{"compound": "regular Si-Si bond near the SiO2/relaxed Si0.5Ge0.5(001) interface", "system": "0.7 Å into the Si0.5Ge0.5 from interface 2, total charge 0, reaction: Si-Si + H2 → Si-H + H-Si", "method": "HISS + transition-state theory with a kT/h prefactor", "remark": "one path at one site in one model; not checked against measurements", "base-10 logarithm of the zero-point-corrected forward rate in s⁻¹ at 125 °C": -15.5, "base-10 logarithm of the zero-point-corrected forward rate in s⁻¹ at 400 °C": -3.7, "log10 of the ZPE-corrected reverse rate constant in s⁻¹ at 125 °C": -3.2, "log10 of the ZPE-corrected reverse rate constant in s⁻¹ at 400 °C": 3.6}
{"compound": "O vacancy in the near-interface region of SiO2 on polar-face GaN", "system": "1.2 Å into the amorphous SiO2 from interface 1, the Ga face, (0001), of GaN against SiO2, total charge +2, reaction: H in the O vacancy + H on a nearby anion → the vacancy + H2", "method": "HISS + transition-state theory with a kT/h prefactor", "remark": "one path at one site in one model; not checked against measurements", "base-10 logarithm of the zero-point-corrected forward rate in s⁻¹ at 125 °C": 6.0, "base-10 logarithm of the zero-point-corrected forward rate in s⁻¹ at 400 °C": 9.1, "log10 of the ZPE-corrected reverse rate constant in s⁻¹ at 125 °C": 2.2, "log10 of the ZPE-corrected reverse rate constant in s⁻¹ at 400 °C": 6.8}
{"compound": "missing O atom near the interface of a SiO2 film on Si(001)", "system": "1.3 Å into the amorphous SiO2 from interface 1, total charge 0, reaction: Si-Si + HF → Si-F + H-Si", "method": "RPBE + transition-state theory with a kT/h prefactor", "remark": "one path at one site in one model; not checked against measurements", "base-10 logarithm of the zero-point-corrected forward rate in s⁻¹ at 125 °C": -3.3, "base-10 logarithm of the zero-point-corrected forward rate in s⁻¹ at 400 °C": 3.5, "log10 of the ZPE-corrected reverse rate constant in s⁻¹ at 125 °C": -21.0, "log10 of the ZPE-corrected reverse rate constant in s⁻¹ at 400 °C": -6.9}
{"compound": "V_O near the interface of m-HfO2 (001) over amorphous SiO2", "system": "0.8 Å into the monoclinic HfO2 from interface 2, total charge +2, reaction: H in the O vacancy + H on a nearby anion → the vacancy + H2", "method": "HISS + transition-state theory with a kT/h prefactor", "remark": "one path at one site in one model; not checked against measurements", "base-10 logarithm of the zero-point-corrected forward rate in s⁻¹ at 125 °C": -3.5, "base-10 logarithm of the zero-point-corrected forward rate in s⁻¹ at 400 °C": 3.4}